Computed values

Formula	Space group	System	Theory	Result
Hf2S2Se4Zr	-	two-dimensional crystal, biaxial in-plane strain ε = +2%	MACE-MPA-0+D3(BJ) (machine-learned potential)	energy relative to the unstrained cell 7.640 meV/atom; mean in-plane stress, positive in tension 1.469 N/m
B2NP	P3m1, #156	under biaxial strain of +2% in the (11-20) plane, other dimensions fixed	DFT-LDA	calculated smallest direct gap 0.724 eV
HgZnSe2	R3m	+1% biaxial strain in the (0001) plane	DFT (PBEsol)	lowest optical phonon at the zone centre (negative if imaginary) 31.57 cm⁻¹
C3NbTaW	P3m1, #156	-	PET-OMat-S (machine-learned potential)	volume 11.0 Å³/atom